DFT results

At the harmonic transition-state theory on rev-vdW-DF2 level, the reaction Ru(EtCp)(dmpd)* + O* → Ru(cyclo[C(CHCH3)CHCHCHCH])(dmpd)* + OH* on Ru(0001) (dmpd: 2,4-dimethylpentadienyl) (remark: this method missed its lab check on barriers; an adsorbed state has a lower form, perhaps behind a barrier; no saddle, and the path may rise further) shows a log10 k_fwd (s⁻¹ per site, unit coverages) at 200 °C of -1.2, a log10 k_fwd (s⁻¹ per site, unit coverages) at 300 °C of 1.2 and a log10 k_fwd (s⁻¹ per site, unit coverages) at 400 °C of 2.9. At the harmonic transition-state theory on optB88-vdW//rev-vdW-DF2 level, MoO₂F₂(a) → MoO₂F(a) + F(a) on the Mo(111) facet (remark: the same calculation in rev-vdW-DF2 missed its lab check on barriers; no saddle, as the path falls straight to the products) shows a log10 of the forward rate coefficient in s⁻¹ at 200 °C of 10.3, a log10 of the forward rate coefficient in s⁻¹ at 300 °C of 10.8, a log10 of the forward rate coefficient in s⁻¹ at 400 °C of 11.1, a 300 °C reverse rate constant per site at unit coverages, log10(k/s⁻¹) of 6.8 and a log10 of the reactive uptake coefficient per gas-surface collision at T = 300 °C of 0.0.